formula  case  theory  remark  Ce solution energy with fluorite CeO2 as the Ce source and monoclinic ZrO2 as the sink [eV per Ce]  absolute value of the change in the vacuum potential jump on dopant incorporation [eV]
slab model of the monoclinic ZrO2 (-111) surface (P21/c, free-standing, 6 cation layers)  without passivation, 1 Ce_Zr per 44 Å² cell, dopants in the slab's central layers  PBEsol on r2SCAN+rVV10 geometries  not checked against measurements  0.762  0.05